Calculated properties

At the rev-vdW-DF2 level, an ordered monolayer of the phosphonic acid C7H9O3P (R-PO(OH)2 → RPO3H* + H*, R = benzyl, H* on a surface anion) on unfunctionalized GaN(10-10) (packing density 4.06 molecules/nm², 2 per supercell) (remark: this kind of calculation missed its lab check; protons moved, so the layer isn't quite the equation's product) shows a film thickness from the topmost atom of the uncoated substrate to the topmost atom of the monolayer, ignoring hydrogen of 7.7 angstrom. According to r2SCAN-D4//ωB97X-D3(BJ), the gas-phase dissociative electron attachment e⁻ + GeF(hmds) → Ge(hmds) + F⁻ (hmds: bis(trimethylsilyl)amido) (remark: not checked against measurements) has a minimum energy thermochemically required for the reaction at 0 K of 2.25 eV. At the rev-vdW-DF2 level, the band of the Mo-Si stretch of Si bonded to Mo and three Si (mixed with the motion of the slab's own bonds; one mode per cell) at the reacting site after the step Si-H* + Mo(NtBu)2(NMe2)2 → Si-Mo(NtBu)2(NMe2)* + HNMe2 on H-terminated Si(100)-(2×1) (one H per dimer atom) (lateral cell size 1.2 nm²) (remark: the product may have lower forms) shows a harmonic frequency of 376 cm-1. At the ωB97M-V//r2SCAN+rVV10 level, the reaction O-H* + TaCl5 → O-TaCl4* + HCl (first ligand exchange) on amorphous HfO2 with 6.7 OH per nm² (1.19 nm² cell) (remark: not checked against measurements; one patch of a glass that a learned potential made) shows a reaction energy ΔE, separated reactants → separated products of -2.28 eV, a best-site reaction energy including product desorption, from separated reactants to separated products (best of the sites found) of -2.40 eV, an energy change from separated reactants to products still adsorbed on the surface of -2.88 eV and an energy of desorption of the gaseous product of 0.59 eV.